KNH₂ in P2₁/m | GW (G₀W₀@r2SCAN) | calculated minimum vertical gap between the valence and conduction bands: 5.13 eV | VBM quasiparticle weight Z: 0.78 | Z(CBM): 0.85